First-principles data

Compound & Case & Theory & Remark & Minimum He ion energy to give the threshold recoil [eV] & Minimum Ne ion energy to give the threshold recoil [eV] & Minimum Ar ion energy to give the threshold recoil [eV] & Minimum Kr ion energy to give the threshold recoil [eV] & Minimum Xe ion energy to give the threshold recoil [eV] & Minimum electron energy to give the threshold recoil [keV] \\
\hline
H-terminated Si(110) (initially one H per surface Si) with 9.6 H atoms per nm² replaced by F & recoil ejection of F from the surface, primary knock-on atom F, 0.05 Å deeper than the outermost atom, 1 F–Si bond to the slab, directed along the normal toward vacuum, 1.25 nm² cell, 0 K & r2SCAN molecular dynamics & this method missed its lab check on differences between elements' cohesive energies; from the kinematics of one elastic head-on hit from behind, so not a sputtering threshold & 12.3 & 7.06 & 8.07 & 11.7 & 16.0 & 57.8 \\
initially bare Al(110), then modified (added Cl: 6.7 per nm²) & recoil ejection of Al from the surface, kick along the outward normal to the Al atom, which has 7 Al-Al and 2 Al-Cl bonds to the surface and lies 2.08 Å below the highest atom, 0.90 nm² cell at 0 K & r2SCAN molecular dynamics & this method missed its lab check on differences between elements' cohesive energies; it passes close to another atom; from the kinematics of one elastic head-on hit from behind, so not a sputtering threshold & 17.8 & 8.18 & 8.32 & 10.9 & 14.2 & 90.5 \\